Relaxed structures from a DFT study of an Al vacancy near the interface of SiO2 on the polar faces of Al0.25Ga0.75N

They can include metastable forms and reference structures, such as a clean host or a free molecule. Learned potentials proposed many of the starting structures, and made any amorphous part.

A periodic cell (Al19Ga59H6N75O73Si33, charge -1), relaxed in r2SCAN:
265
Lattice="11.4786 0 0 -0.4415 11.4701 0 0.8757 -0.6175 24.9292" pbc="T T T"
N 2.276 8.875 0.433
N 8.545 7.208 0.494
N 6.406 4.733 0.647
N 4.621 11.174 0.562
N 9.41 4.19 0.674
N 3.09 5.647 0.682
N 0.166 6.467 0.711
N 10.756 9.596 0.846
N 7.828 10.417 0.793
N 1.879 0.431 0.862
N 10.38 1.162 0.925
N 7.236 1.9 0.873
N 1.023 3.394 0.875
N 5.477 8.131 0.921
N 4.133 2.727 0.967
Ga 4.04 9.439 1.142
Ga 10.318 7.734 1.246
Ga 7.341 8.612 1.248
Ga 3.737 0.898 1.323
Ga 11.164 4.719 1.341
Ga 8.024 5.451 1.267
Ga 1.949 7.041 1.278
Al 1.048 10.086 1.3
Ga 6.796 0.1 1.352
Ga 9.013 2.425 1.396
Al 9.5 10.896 1.445
Al 0.593 1.667 1.471
Ga 5.907 3.18 1.52
Ga 2.794 3.99 1.472
Al 5.392 7.904 2.96
N 4.059 9.262 3.139
N 8.033 5.454 3.248
N 10.274 7.727 3.224
N 7.199 8.496 3.187
N 1.094 9.989 3.211
N 6.772 0.079 3.299
N 3.725 0.858 3.297
N 0.62 1.641 3.334
N 8.972 2.41 3.348
N 11.167 4.695 3.292
N 1.967 7.017 3.269
N 9.436 10.799 3.314
N 5.909 3.201 3.43
N 2.8 3.989 3.399
N 4.999 6.201 3.482
Ga 1.95 0.329 3.885
Ga 10.315 1.125 3.934
Ga 9.387 4.217 3.925
Al 6.316 4.982 3.936
Al 3.261 5.753 3.926
Ga 0.164 6.488 3.879
Ga 8.492 7.231 3.887
Al 2.393 8.757 3.877
Ga 10.775 9.505 3.867
Ga 7.642 10.251 3.915
Ga 4.572 10.993 3.907
Ga 7.207 1.867 3.966
Ga 4.122 2.656 3.962
Ga 1.024 3.436 3.957
N 1.933 0.332 5.833
N 6.337 4.936 5.845
N 3.206 5.732 5.844
N 8.523 7.235 5.846
N 2.396 8.732 5.811
N 10.769 9.507 5.819
N 10.312 1.103 5.872
N 7.191 1.816 5.908
N 4.112 2.635 5.906
N 0.983 3.43 5.892
N 9.44 4.205 5.878
N 0.18 6.444 5.861
N 5.408 7.994 5.949
N 7.619 10.291 5.874
N 4.592 10.992 5.88
Al 1.923 6.974 6.428
Al 4.138 9.234 6.444
Ga 9.42 10.769 6.445
Al 6.76 0.064 6.477
Ga 3.7 0.825 6.477
Ga 0.609 1.611 6.474
Ga 8.975 2.39 6.456
Ga 5.9 3.165 6.497
Ga 2.772 3.944 6.464
Al 11.178 4.689 6.457
Ga 8.076 5.455 6.52
Ga 5.006 6.224 6.479
Ga 10.296 7.734 6.454
Ga 7.16 8.48 6.483
Ga 1.054 10.02 6.451
N 11.178 4.655 8.347
N 1.923 6.95 8.339
N 6.756 0.09 8.382
N 3.667 0.871 8.442
N 0.644 1.564 8.423
N 8.973 2.373 8.382
N 2.803 3.899 8.406
N 10.273 7.758 8.41
N 4.163 9.228 8.383
N 1.059 10.082 8.425
N 9.433 10.757 8.39
N 5.864 3.204 8.458
N 8.035 5.431 8.482
N 5.054 6.213 8.524
N 7.141 8.467 8.48
Al 4.113 2.66 8.945
Ga 0.112 6.452 8.941
Ga 2.374 8.749 8.919
Al 1.951 0.355 9.044
Ga 10.304 1.091 8.972
Ga 7.205 1.89 9.025
Ga 1.026 3.377 9.039
Ga 9.412 4.153 9.023
Ga 3.274 5.666 9.033
Ga 7.653 10.265 9
Ga 4.557 11.028 9.027
Al 6.316 4.933 9.137
Ga 8.513 7.227 9.108
Al 5.417 7.986 9.126
Ga 10.772 9.523 9.066
N 4.082 2.71 10.787
N 10.297 1.105 10.883
N 9.431 4.087 10.939
N 0.146 6.474 10.87
N 2.354 8.672 10.861
N 7.688 10.276 10.925
N 1.983 0.373 11.001
N 7.254 1.897 10.981
N 0.988 3.293 10.99
N 3.196 5.703 11.033
N 4.53 11.008 11.025
N 6.316 4.912 11.107
N 8.534 7.227 11.055
N 5.339 8.063 11.146
N 10.822 9.562 11.075
Al 1.87 6.936 11.178
Ga 6.789 0.098 11.527
Ga 3.795 0.981 11.497
Ga 11.196 4.658 11.521
Ga 9.429 10.815 11.521
Al 0.546 1.525 11.564
Al 9.017 2.352 11.561
Ga 5.818 3.064 11.581
Ga 1.171 10.034 11.567
Ga 2.744 3.874 11.66
Ga 8.158 5.391 11.665
Ga 10.327 7.725 11.743
Ga 7.211 8.523 11.684
Al 3.942 9.317 11.653
Ga 4.972 6.2 11.793
O 5.08 1.963 13.041
O 2.677 9.737 13.111
O 11.712 0.944 13.186
H 2.79 3.749 13.179
O 6.947 -0.08 13.3
O 9.303 2.113 13.257
O 11.392 5.121 13.264
H 10.54 7.844 13.257
O 8.694 5.244 13.385
O 7.526 8.896 13.457
O 4.993 6.025 13.627
O 9.09 11.018 13.758
Si 10.293 1.063 13.964
Si 7.506 10.39 14.043
Si 10.086 5.223 14.188
Si 5.213 2.256 14.647
O 3.276 7.685 14.621
Si 3.007 9.268 14.678
O 6.385 3.404 14.773
O 4.394 10.037 14.914
Si 4.142 6.345 14.954
O 3.739 2.697 15.155
O 10.155 3.989 15.226
O 2.997 5.216 15.23
O 10.102 6.537 15.176
O 10.624 1.444 15.501
O 5.624 1.005 15.575
O 6.926 10.453 15.566
O 1.155 3.219 15.675
Si 2.69 3.735 15.812
O 1.887 9.532 15.816
O 7.753 5.58 15.892
Si 5.382 10.901 15.859
Si 11.069 2.939 16.01
Si 7.123 4.065 16.066
O 5.041 6.572 16.328
Si 8.95 6.659 16.284
O 8.638 8.257 16.512
O 10.921 9.651 16.642
O 8.137 2.999 16.738
O 5.924 4.261 17.145
Si 0.968 9.379 17.16
Si 9.472 9.386 17.345
O 4.9 10.539 17.35
O 2.97 3.78 17.381
O 10.628 3.053 17.578
O 8.611 10.739 17.624
Si 5.581 5.758 17.66
O 9.465 6.172 17.742
O 1.063 7.918 17.904
Si 9.07 2.96 18.076
O 1.448 10.519 18.23
O 6.912 6.276 18.483
Si 3.122 4.6 18.743
O 4.377 5.632 18.72
O 9.873 8.901 18.841
O 8.883 1.581 18.874
Si 8.422 5.776 18.922
Si 4.932 10.992 18.903
Si 8.473 0.031 18.958
O 1.815 5.526 18.965
O 4.478 0.867 19.087
O 8.574 4.162 19.061
O 6.899 -0.074 19.168
Si 1.372 7.052 19.273
Si 1.698 -0.391 19.757
O 3.391 3.417 19.793
O 4.461 9.703 19.786
O 2.103 1.162 19.953
O 2.601 7.8 20.002
Si 3.588 1.837 20.061
Si 9.959 9.832 20.18
O 11.198 10.857 20.164
O 8.892 6.498 20.28
O 11.564 6.872 20.261
O 8.663 10.775 20.262
Si 3.28 9.082 20.722
O 2.161 10.249 20.803
Si 10.178 7.114 21.058
O 10.052 8.71 21.314
O 4.36 1.876 21.468
O 5.747 -0.291 22.091
O 3.658 8.61 22.234
Si 5.256 1.155 22.582
O 10.082 6.455 22.557
O 5.357 4.185 23.232
O 2.797 4.799 23.236
O 6.479 1.926 23.306
O 8.805 4.124 23.288
O 11.51 4.309 23.283
O 1.518 7.365 23.253
O 10.222 1.949 23.372
O 6.15 8.623 23.362
O 8.227 -0.546 23.476
O 1.567 0.917 23.489
Ga 6.043 10.389 23.53
O 10.372 10.398 23.545
O 7.41 6.285 23.576
Si 2.694 8.405 23.551
O 8.792 8.362 23.566
O 2.049 9.912 23.621
O 4.132 0.719 23.737
Ga 7.039 3.711 23.692
Ga 1.226 5.602 23.688
O 4.735 6.619 23.718
Si 8.975 6.772 23.704
Si 10.22 3.499 23.776
Ga 11.304 0.631 23.877
Si 4.231 5.08 23.889
Si 8.903 9.908 23.95
Si 2.733 -0.018 24.032
Si 6.175 7.24 24.115
H 8.056 1.28 24.778
H 1.952 2.768 24.78
H 11.58 9.06 24.752
H 5.081 2.165 24.883

A periodic cell (Al19Ga59H6N75O73Si33, charge -1), relaxed in r2SCAN:
265
Lattice="11.4786 0 0 -0.4415 11.4701 0 0.8757 -0.6175 24.9292" pbc="T T T"
N 2.266 8.835 0.406
N 8.486 7.176 0.477
N 4.624 11.086 0.543
N 9.39 4.156 0.679
N 6.233 4.897 0.72
N 3.273 5.718 0.692
N 0.145 6.444 0.701
N 5.406 7.943 0.679
N 10.741 9.563 0.845
N 7.774 10.344 0.809
N 1.874 0.406 0.86
N 10.366 1.131 0.928
N 7.215 1.91 0.865
N 1.026 3.392 0.851
N 4.125 2.704 0.954
Ga 10.274 7.71 1.241
Ga 4.072 9.319 1.182
Ga 6.783 0.087 1.342
Ga 3.745 0.85 1.309
Ga 11.143 4.696 1.339
Ga 8.014 5.411 1.253
Ga 1.913 7.03 1.259
Ga 7.194 8.523 1.317
Al 1.044 10.057 1.291
Ga 9.003 2.392 1.408
Ga 2.782 3.986 1.436
Al 4.999 6.181 1.391
Al 9.469 10.852 1.44
Al 0.589 1.651 1.459
Ga 5.902 3.186 1.506
N 3.89 9.42 3.078
N 8.032 5.44 3.243
N 4.936 5.978 3.21
N 1.96 6.999 3.25
N 10.29 7.706 3.221
N 7.395 8.553 3.192
N 1.064 9.98 3.207
N 6.773 0.085 3.295
N 3.718 0.877 3.284
N 0.622 1.635 3.322
N 11.158 4.68 3.287
N 9.452 10.812 3.314
N 8.973 2.401 3.354
N 5.92 3.186 3.418
N 2.773 3.979 3.369
Ga 1.952 0.319 3.87
Ga 10.324 1.125 3.934
Ga 4.12 2.668 3.941
Ga 1.016 3.424 3.949
Ga 9.381 4.208 3.927
Al 6.308 4.983 3.927
Al 3.265 5.743 3.912
Ga 0.169 6.467 3.877
Ga 8.498 7.208 3.904
Al 2.372 8.742 3.873
Ga 10.755 9.491 3.866
Ga 7.651 10.268 3.925
Ga 4.572 10.998 3.896
Ga 7.208 1.859 3.968
N 1.939 0.332 5.823
N 6.336 4.951 5.83
N 3.227 5.741 5.823
N 2.403 8.727 5.808
N 10.772 9.504 5.819
N 10.321 1.107 5.873
N 7.195 1.823 5.91
N 4.116 2.644 5.89
N 0.99 3.433 5.886
N 9.443 4.205 5.88
N 0.193 6.438 5.859
N 8.539 7.228 5.861
N 7.631 10.305 5.885
N 4.599 11 5.875
N 5.435 8.006 6.046
Al 1.937 6.972 6.423
Al 4.143 9.247 6.442
Ga 1.059 10.02 6.443
Ga 9.432 10.774 6.449
Al 6.764 0.07 6.481
Ga 3.705 0.832 6.465
Ga 0.62 1.613 6.47
Ga 8.981 2.39 6.457
Ga 5.901 3.175 6.486
Ga 2.78 3.952 6.453
Al 11.183 4.687 6.456
Ga 8.079 5.455 6.523
Ga 5.017 6.229 6.491
Ga 10.31 7.73 6.458
Ga 7.19 8.493 6.495
N 11.186 4.657 8.346
N 1.934 6.951 8.334
N 6.763 0.096 8.385
N 3.674 0.879 8.434
N 0.653 1.568 8.42
N 8.981 2.376 8.383
N 2.81 3.906 8.398
N 10.287 7.76 8.414
N 4.167 9.238 8.386
N 1.067 10.085 8.42
N 9.444 10.762 8.394
N 5.87 3.212 8.451
N 8.041 5.433 8.485
N 5.062 6.215 8.531
N 7.163 8.475 8.496
Al 4.12 2.666 8.939
Ga 0.124 6.453 8.942
Ga 2.38 8.752 8.917
Al 1.96 0.358 9.039
Ga 10.315 1.096 8.973
Ga 7.211 1.897 9.023
Ga 1.036 3.381 9.037
Ga 9.419 4.156 9.024
Ga 3.28 5.67 9.035
Ga 7.664 10.275 9.006
Ga 4.563 11.038 9.026
Al 6.324 4.936 9.141
Ga 8.526 7.229 9.115
Al 5.428 7.995 9.116
Ga 10.782 9.527 9.068
N 4.09 2.716 10.783
N 10.306 1.111 10.883
N 9.439 4.092 10.941
N 0.157 6.477 10.872
N 2.361 8.676 10.859
N 7.697 10.285 10.931
N 1.99 0.377 10.997
N 7.261 1.904 10.98
N 0.997 3.297 10.988
N 3.204 5.707 11.033
N 4.537 11.016 11.025
N 6.323 4.918 11.11
N 8.546 7.231 11.063
N 5.348 8.069 11.144
N 10.831 9.567 11.077
Al 1.879 6.941 11.181
Ga 6.797 0.106 11.529
Ga 3.801 0.987 11.491
Ga 11.205 4.662 11.522
Ga 9.44 10.821 11.522
Al 0.554 1.529 11.563
Al 9.025 2.358 11.562
Ga 5.826 3.071 11.581
Al 3.951 9.322 11.648
Ga 1.18 10.039 11.569
Ga 2.753 3.879 11.659
Ga 8.166 5.396 11.669
Ga 10.339 7.73 11.747
Ga 7.22 8.529 11.685
Ga 4.98 6.208 11.793
O 5.088 1.976 13.041
O 2.682 9.742 13.109
O 11.719 0.946 13.186
H 2.799 3.756 13.179
O 6.952 -0.069 13.303
O 9.313 2.12 13.258
O 11.397 5.124 13.266
H 10.559 7.849 13.26
O 8.699 5.245 13.389
O 7.527 8.905 13.46
O 4.993 6.037 13.628
O 9.094 11.025 13.766
Si 10.301 1.068 13.966
Si 7.508 10.399 14.047
Si 10.092 5.228 14.191
Si 5.22 2.27 14.646
O 3.28 7.698 14.634
Si 3.008 9.281 14.678
O 6.394 3.415 14.775
O 4.392 10.054 14.917
Si 4.147 6.357 14.96
O 3.745 2.711 15.152
O 10.162 3.997 15.233
O 3.002 5.228 15.241
O 10.107 6.545 15.176
O 10.635 1.452 15.502
O 5.63 1.02 15.575
O 6.923 10.461 15.57
O 1.164 3.23 15.684
Si 2.699 3.744 15.818
O 1.883 9.55 15.811
O 7.76 5.587 15.897
Si 5.382 10.916 15.861
Si 11.077 2.946 16.014
Si 7.131 4.072 16.07
O 5.051 6.581 16.331
Si 8.957 6.666 16.287
O 8.64 8.264 16.514
O 10.916 9.665 16.639
O 8.144 3.005 16.744
O 5.932 4.269 17.15
Si 0.964 9.398 17.155
Si 9.47 9.396 17.346
O 2.986 3.782 17.387
O 4.891 10.565 17.353
O 10.634 3.056 17.583
O 8.608 10.746 17.628
Si 5.591 5.767 17.663
O 9.474 6.18 17.744
O 1.063 7.937 17.899
Si 9.077 2.965 18.082
O 1.437 10.542 18.223
O 6.922 6.284 18.487
Si 3.13 4.614 18.742
O 4.388 5.642 18.724
O 9.875 8.91 18.841
Si 5.369 -0.453 18.907
O 8.89 1.587 18.882
O 1.823 5.545 18.948
Si 8.433 5.785 18.925
Si 8.471 0.038 18.963
O 4.479 0.896 19.1
O 8.585 4.17 19.065
O 6.896 -0.055 19.167
Si 1.374 7.067 19.263
Si 1.682 -0.366 19.75
O 3.386 3.44 19.808
O 4.446 9.731 19.788
O 2.094 1.185 19.95
O 2.601 7.818 19.994
Si 3.58 1.859 20.073
Si 9.957 9.839 20.181
O 11.182 10.882 20.155
O 8.902 6.508 20.283
O 11.571 6.876 20.254
O 8.651 10.771 20.267
Si 3.263 9.107 20.716
O 2.138 10.268 20.796
Si 10.191 7.122 21.06
O 10.071 8.718 21.315
O 4.338 1.894 21.489
O 5.771 -0.259 22.068
O 3.624 8.65 22.233
Si 5.243 1.158 22.589
O 10.101 6.453 22.558
O 6.15 8.641 23.143
O 5.333 4.167 23.217
O 1.514 7.324 23.213
O 11.473 4.277 23.276
O 2.744 4.729 23.301
O 6.448 1.931 23.351
O 10.203 1.914 23.369
O 8.773 4.088 23.352
O 7.402 6.261 23.387
O 8.217 -0.558 23.505
O 1.547 0.894 23.498
O 4.693 6.602 23.514
O 8.749 8.337 23.541
Si 2.663 8.385 23.541
Ga 6.028 10.384 23.51
O 1.988 9.88 23.634
O 10.347 10.355 23.589
O 4.12 0.666 23.725
Ga 7.009 3.718 23.724
Ga 1.178 5.579 23.679
Si 8.957 6.752 23.678
Si 10.2 3.459 23.79
Si 4.196 5.076 23.829
Si 6.151 7.242 23.833
Ga 11.282 0.595 23.884
Si 2.712 -0.05 24.032
Si 8.87 9.868 23.975
H 8.055 1.269 24.769
H 1.93 2.759 24.755
H 11.559 9.035 24.753
H 5.091 2.134 24.87

A periodic cell (Al19Ga59H6N75O73Si33, charge -1), relaxed in r2SCAN:
265
Lattice="11.4786 0 0 -0.4415 11.4701 0 0.8757 -0.6175 24.9292" pbc="T T T"
N 2.28 8.827 0.395
N 8.499 7.165 0.458
N 4.633 11.073 0.529
N 9.405 4.144 0.655
N 6.246 4.886 0.698
N 3.286 5.708 0.673
N 0.156 6.433 0.678
N 5.418 7.934 0.662
N 1.882 0.4 0.845
N 7.23 1.903 0.84
N 1.036 3.383 0.832
N 10.752 9.554 0.822
N 7.787 10.337 0.792
N 10.379 1.124 0.907
N 4.136 2.694 0.928
Ga 8.03 5.397 1.226
Ga 1.922 7.019 1.236
Ga 10.29 7.702 1.215
Ga 4.085 9.308 1.167
Ga 6.795 0.082 1.316
Ga 3.752 0.843 1.286
Ga 11.155 4.688 1.323
Ga 7.213 8.514 1.286
Al 1.052 10.052 1.268
Al 0.599 1.644 1.445
Ga 9.017 2.384 1.39
Ga 2.792 3.973 1.412
Al 5.014 6.168 1.365
Al 9.484 10.845 1.416
Ga 5.913 3.172 1.479
N 3.902 9.418 3.077
N 8.05 5.427 3.213
N 4.952 5.972 3.189
N 1.968 6.995 3.223
N 10.307 7.705 3.195
N 7.411 8.541 3.162
N 1.076 9.98 3.186
N 6.783 0.085 3.268
N 3.722 0.873 3.262
N 0.63 1.63 3.308
N 8.983 2.394 3.335
N 2.788 3.968 3.343
N 11.17 4.675 3.271
N 9.467 10.804 3.29
N 5.927 3.175 3.39
Ga 1.958 0.317 3.866
Ga 10.333 1.121 3.926
Ga 4.131 2.664 3.931
Ga 1.027 3.42 3.939
Ga 9.395 4.198 3.918
Al 6.332 4.965 3.895
Al 3.265 5.734 3.882
Ga 0.179 6.46 3.868
Ga 8.522 7.19 3.87
Al 2.366 8.736 3.86
Ga 10.764 9.486 3.858
Ga 7.663 10.27 3.893
Ga 4.583 11.013 3.882
Ga 7.221 1.856 3.959
N 1.945 0.332 5.815
N 6.358 4.935 5.788
N 3.215 5.736 5.782
N 0.202 6.439 5.844
N 8.561 7.216 5.817
N 2.394 8.729 5.778
N 10.774 9.505 5.808
N 7.64 10.321 5.843
N 4.605 11.015 5.846
N 10.327 1.109 5.86
N 7.202 1.821 5.897
N 4.123 2.649 5.876
N 0.995 3.433 5.873
N 9.45 4.205 5.868
N 5.426 8.007 6.347
Ga 5.004 6.159 6.421
Al 1.942 6.977 6.421
Ga 7.262 8.511 6.43
Al 4.103 9.287 6.418
Al 6.768 0.072 6.48
Ga 3.708 0.841 6.473
Ga 0.623 1.614 6.472
Ga 8.987 2.39 6.459
Ga 5.911 3.169 6.49
Ga 2.78 3.95 6.455
Al 11.19 4.689 6.453
Ga 8.086 5.455 6.521
Ga 10.323 7.729 6.462
Ga 1.057 10.024 6.454
Ga 9.438 10.781 6.453
N 11.188 4.669 8.338
N 1.947 6.966 8.326
N 6.761 0.095 8.381
N 3.674 0.895 8.433
N 0.653 1.576 8.416
N 8.982 2.383 8.381
N 5.877 3.216 8.449
N 2.811 3.92 8.392
N 10.295 7.764 8.412
Al 5.447 7.992 8.356
N 7.24 8.501 8.434
N 4.106 9.312 8.354
N 1.062 10.093 8.422
N 9.442 10.774 8.392
N 8.038 5.447 8.477
N 5.052 6.162 8.471
Al 4.12 2.68 8.944
Ga 0.138 6.463 8.949
Al 1.961 0.367 9.047
Ga 10.316 1.103 8.983
Ga 7.211 1.897 9.031
Ga 1.038 3.392 9.037
Ga 9.419 4.169 9.023
Ga 2.381 8.764 8.954
Ga 7.662 10.275 9.028
Ga 3.289 5.686 9.056
Ga 8.526 7.243 9.135
Ga 10.78 9.537 9.078
Ga 4.559 11.047 9.058
Al 6.32 4.951 9.156
N 4.088 2.731 10.785
N 10.303 1.119 10.892
N 9.437 4.108 10.935
N 0.166 6.49 10.875
N 2.369 8.69 10.887
N 7.688 10.281 10.946
N 1.987 0.391 11.001
N 7.258 1.91 10.986
N 0.995 3.313 10.98
N 3.211 5.72 11.043
N 4.531 11.027 11.043
N 6.316 4.936 11.122
N 8.539 7.249 11.076
N 10.83 9.582 11.084
Al 1.889 6.955 11.212
Ga 6.791 0.105 11.543
Ga 3.8 1.003 11.504
Ga 11.204 4.676 11.521
Ga 9.428 10.826 11.54
Al 0.556 1.549 11.566
Al 9.022 2.374 11.564
Ga 5.824 3.089 11.586
N 5.331 8.094 11.569
Ga 1.184 10.052 11.594
Ga 2.752 3.897 11.665
Ga 8.161 5.411 11.673
Al 3.96 9.329 11.727
Ga 10.335 7.745 11.752
Ga 7.19 8.531 11.758
Ga 4.98 6.234 11.879
O 5.079 1.984 13.04
O 2.629 9.78 13.14
O 11.735 1.013 13.202
H 2.764 3.759 13.184
O 6.964 -0.074 13.315
O 9.32 2.169 13.261
O 11.391 5.125 13.27
H 10.595 7.853 13.26
O 8.695 5.245 13.393
O 7.668 8.935 13.503
O 4.93 5.87 13.699
O 9.115 11.08 13.77
Si 10.31 1.119 13.969
Si 7.545 10.425 14.07
Si 10.088 5.237 14.196
Si 5.209 2.284 14.644
O 3.286 7.691 14.594
Si 3.004 9.274 14.68
O 6.408 3.4 14.775
O 4.398 10.037 14.906
Si 4.105 6.335 14.994
O 3.744 2.76 15.146
O 10.095 6.561 15.174
O 10.164 4.025 15.261
O 2.924 5.262 15.342
O 10.618 1.476 15.517
O 5.59 1.021 15.568
O 6.928 10.492 15.585
O 1.154 3.221 15.725
O 1.901 9.528 15.837
Si 5.373 10.92 15.847
Si 2.682 3.747 15.856
O 7.744 5.601 15.895
Si 11.064 2.961 16.041
Si 7.123 4.082 16.066
Si 8.944 6.674 16.285
O 5.014 6.6 16.36
O 8.631 8.27 16.529
O 10.921 9.655 16.638
O 8.134 3.023 16.758
O 5.916 4.28 17.137
Si 0.965 9.385 17.163
Si 9.475 9.398 17.348
O 4.872 10.569 17.339
O 2.993 3.729 17.424
O 10.619 3.065 17.61
O 8.626 10.757 17.632
Si 5.574 5.771 17.67
O 9.458 6.177 17.743
O 1.059 7.923 17.903
Si 9.06 2.974 18.098
O 1.428 10.529 18.237
O 6.906 6.287 18.494
O 4.383 5.623 18.744
Si 3.127 4.594 18.76
O 9.883 8.914 18.845
Si 5.362 -0.455 18.891
O 8.865 1.593 18.895
O 1.819 5.529 18.948
Si 8.418 5.789 18.925
Si 8.468 0.038 18.962
O 4.482 0.899 19.102
O 8.567 4.176 19.086
O 6.893 -0.077 19.154
Si 1.375 7.053 19.261
Si 1.678 -0.374 19.758
O 3.377 3.438 19.846
O 4.435 9.729 19.774
O 2.096 1.175 19.959
O 2.6 7.804 19.997
Si 3.579 1.853 20.077
Si 9.954 9.843 20.184
O 11.178 10.889 20.173
O 8.892 6.52 20.28
O 11.57 6.867 20.252
O 8.646 10.771 20.269
Si 3.261 9.1 20.706
O 2.131 10.255 20.804
Si 10.19 7.123 21.047
O 10.074 8.717 21.315
O 4.34 1.88 21.494
O 5.792 -0.268 22.048
O 3.637 8.65 22.224
O 10.111 6.446 22.545
Si 5.256 1.142 22.576
O 6.161 8.629 23.123
O 5.347 4.16 23.197
O 1.531 7.311 23.2
O 6.459 1.919 23.342
O 10.213 1.903 23.347
O 8.785 4.079 23.335
O 11.485 4.264 23.25
O 2.756 4.713 23.286
O 7.411 6.249 23.373
O 8.225 -0.567 23.493
O 1.562 0.884 23.476
O 4.7 6.592 23.498
O 8.752 8.327 23.533
Si 2.676 8.376 23.527
Ga 6.038 10.37 23.49
O 1.99 9.864 23.633
O 10.357 10.347 23.575
O 4.14 0.634 23.715
Ga 7.023 3.706 23.7
Ga 1.188 5.566 23.654
Si 8.966 6.741 23.66
Si 10.214 3.447 23.767
Si 4.208 5.065 23.809
Si 6.159 7.23 23.813
Ga 11.296 0.587 23.861
Si 2.721 -0.063 24.015
Si 8.881 9.859 23.958
H 8.074 1.263 24.744
H 1.937 2.749 24.736
H 11.573 9.027 24.73
H 5.103 2.125 24.845
